Computed values

formula; space group; system; functional; remark; result
Ir3Si2; #164; (11-20)-oriented surface, 6.0 Å slab; PBEsol; -; surface formation energy 2.45 J/m²
Cu2In2SiGeSe8; C2; -; PET-OMAD-S (machine-learned potential); -; bulk modulus 35 GPa
SrNiSi; #129; neutral V_Ni, 24-atom supercell, elemental reference states; HSE06; doubtful: it includes the strain energy of another functional's geometry; formation enthalpy 0.96 eV
La3ScZn4; #123; Zr_Sc, 1/4 substitution; TM; -; DOS near EF (about ±0.4 eV) 0.980 states/eV per atom
LaZn3Si; #107; -; MACE-MPA-0 (machine-learned potential); -; "C44 59.41 GPa; Poisson's ratio νH in the Hill approximation 0.247; polycrystalline longitudinal sound velocity 4.656 km s⁻¹; isotropic aggregate VS 2.697 km s⁻¹; Debye temperature from elastic constants 332.7 K"
TiW2; I4/mmm; (001) surface, 9.5 Å film; r2SCAN; -; E_vac − EF 3.99 eV
La2RhAs2; #194; (11-20)-oriented surface, 8.5 Å slab; HSE12; doubtful: it includes the strain energy of another functional's geometry; surface formation energy 1.18 J/m²
Ta5Mo4Co; -; (110) film, about 9 Å thick, with Ru for the outermost Co; BEEF-vdW; -; "DOS near EF (about ±0.2 eV) 0.788 states/eV per atom; electron spin polarization in an energy window around EF -3.68 %; maximum site-projected spin moment 0.943 μB"
MgSn2; #155; -; r2SCAN; doubtful; DOS near EF (about ±0.4 eV) 0.413 states/eV per atom
Rh6In3B2Sn2; #189; neutral In_Rh, 26-atom supercell; HSE06; -; DOS near EF (about ±0.4 eV) 0.227 states/eV per atom
TiMoReS6; #8; -; r2SCAN+D3(BJ); -; DOS near EF (about ±0.2 eV) 0.172 states/eV per atom
MoCo2Ni; I-4m2; (100) surface, 3.5 Å film; SCAN+rVV10; doubtful; magnetic moment 0.82 μB per atom
Lu4SiCCl4; #10; -; HSE06+D3(BJ); doubtful: it includes the strain energy of another functional's geometry; ΔH_mix relative to Lu2CCl2 (R-3m) and Lu2SiCl2 (R-3m) 57.57 meV per atom
Mg2Cd2Hg4Te7Se; #107; -; PBEsol; doubtful: the cell and its end members may not have kept one structure; ΔH_mix relative to MgCdHg2Te4 (P4mm) and MgCdHg2Se4 (P4mm) 15.05 meV per atom
RbMnP; #129; neutral H_i, 24-atom supercell; PBEsol; doubtful: the run may have ended in a false, metastable or unconverged electronic or spin state; "DOS near EF (about ±0.4 eV) 0.720 states/eV per atom; electron spin polarization in an energy window around EF -47.68 %; total spin magnetic moment of the cell 13.16 μB; maximum site-projected spin moment 1.684 μB"
Mg3La3IrPd2; #189; (10-10)-oriented surface, 6.5 Å slab; PBEsol; -; E_vac − EF 2.96 eV